DFT results

Compound & Symmetry & System & Functional & Remark & Bulk modulus [GPa] & observed \\
\hline
ZrTiWN$_3$ & P3m1 & - & MACE-MPA-0 (machine-learned potential) & - & 265 & - \\
GaSb & - & - & PET-OMat-S+D3(BJ) (machine-learned potential) & - & 49 & bulk modulus = 56.3 GPa (zincblende) \\
SnPb$_3$C$_2$Ge$_2$ & Pmm2 & - & MACE-MPA-0 (machine-learned potential) & - & 59 & - \\
Co$_2$OS & P$\bar{6}$m2 & - & PET-OMat-S (machine-learned potential) & doubtful: the cell is unstable against strain in DFT & 92 & - \\
SnTe & R$\bar{3}$m & on the lattice of GeTe & DFT (LDA) & - & 98 & unstrained SnTe (cubic, Fm-3m): bulk modulus = 43.5 GPa (300 K) \\
Al2O3 & R-3 & - & r2SCAN+rVV10 & - & 214 & Al2O3 (phase not stated): bulk modulus = 252.5 GPa (isothermal) \\
HfZrGe2O8 & C222 & - & CHGNet 0.3.0 (machine-learned potential) & - & 166 & - \\
CuZn$_4$ & C2/m & - & MACE-MPA-0 (machine-learned potential) & - & 80 & - \\
cubic TiC & - & - & SevenNet-l3i5 (machine-learned potential) & - & 227 & bulk modulus = 242 GPa (rock-salt) \\
InAs & P6$_3$/mmc & - & PET-OMat-S (machine-learned potential) & - & 55 & InAs (zincblende, F-43m): bulk modulus = 60 GPa \\
ordered AlP$_{0.2}$As$_{0.8}$ & R3m & - & PET-OMat-S (machine-learned potential) & - & 70 & - \\
In$_2$GaAs$_3$ & I$\bar{4}$m2 & - & DFT (PBEsol) & - & 59 & - \\